First-principles data

Q: What does r²SCAN give for Zr2CoIr3Si4 (P-4m2)?
A: The elastic stiffness constant C11 is 271 GPa, the elastic stiffness constant C12 is 167 GPa, the elastic stiffness constant C13 is 191 GPa, the elastic stiffness constant C33 is 278 GPa, the elastic stiffness constant C44 is 74.0 GPa and the elastic stiffness constant C66 is 91.4 GPa.

Task: estimate the r²SCAN+U result for SrMn2CrF8 (Cmmm).
Answer: elastic stiffness constant C44 9.6 GPa, elastic stiffness constant C55 29.8 GPa and elastic stiffness constant C66 4.4 GPa

Q: What does r²SCAN give for K3(HF)2(HSO4)(SO4) (C2)?
A: The elastic stiffness constant C11 is 41.4 GPa, the elastic stiffness constant C12 is 21.4 GPa, the elastic stiffness constant C13 is 12.7 GPa, the elastic stiffness constant C22 is 40.1 GPa, the elastic stiffness constant C23 is 17.7 GPa and the elastic stiffness constant C33 is 33.5 GPa.

Q: What does r²SCAN give for Ag2SbAsSe4 (Imma)?
A: The elastic stiffness constant C11 is 97.9 GPa, the elastic stiffness constant C12 is 57.2 GPa, the elastic stiffness constant C13 is 43.8 GPa, the elastic stiffness constant C22 is 93.7 GPa, the elastic stiffness constant C23 is 49.2 GPa and the elastic stiffness constant C33 is 111 GPa.